Simulation summary

1. C12H12AgN5O5S in P-1: r2SCAN+rVV10 electrons per atom (filled shells, N 2p) 3.1, band centre from the valence band top (filled shells, N 2p) -5.55 eV, electrons per atom (filled shells, H 1s) 0.6, band centre from the valence band top (filled shells, H 1s) -6.79 eV, electrons per atom (filled shells, S 3p) 3.7, band centre from the valence band top (filled shells, S 3p) -4.73 eV
2. RbBe₂ScCl₈ in R3̄: r2SCAN+rVV10 electron mass (in the ab plane) 5.7 m_e